Sc2IrZn (Fm-3m) / PET-OMat-S (machine-learned potential) (remark: without LO-TO splitting) / highest zone-center phonon 250 cm-1
Sn2BiSbSe5 (Cmc21) / PET-OMat-S (machine-learned potential) (remark: without LO-TO splitting) / highest zone-center phonon 179 cm-1
Ba3Mg3In2Ga (P-62m) / PET-OMAD-S (machine-learned potential) (remark: without LO-TO splitting) / highest zone-center phonon 183 cm-1
ScRuIn5 (P4/mmm) / PBEsol (remark: without LO-TO splitting) / highest zone-center phonon 217 cm-1
C8H10ClNO (P-1) / rVV10 (remark: without LO-TO splitting) / highest zone-center phonon 3143 cm-1
Ba4ZnCuF12 (C2/m) / SevenNet-l3i5 (machine-learned potential) (remark: without LO-TO splitting) / highest zone-center phonon 518 cm-1
Cu2CdSiO4 (Ama2) / MACE-MPA-0 (machine-learned potential) (remark: without LO-TO splitting) / highest zone-center phonon 873 cm-1
V6WMn (Cmmm) / PET-OMat-S (machine-learned potential) (remark: without LO-TO splitting) / highest zone-center phonon 306 cm-1
Ba2SrInO (P4/mmm) / PBEsol (remark: without LO-TO splitting) / highest zone-center phonon 216 cm-1
InAlPSb (P3m1) / PBEsol (remark: without LO-TO splitting) / highest zone-center phonon 404 cm-1
CaIn2Pb (P4/mmm) / HSE06 (remark: without LO-TO splitting) / highest zone-center phonon 177 cm-1
BaRhPO6 (P-31c) / MACE-MPA-0 (machine-learned potential) (remark: without LO-TO splitting) / highest zone-center phonon 684 cm-1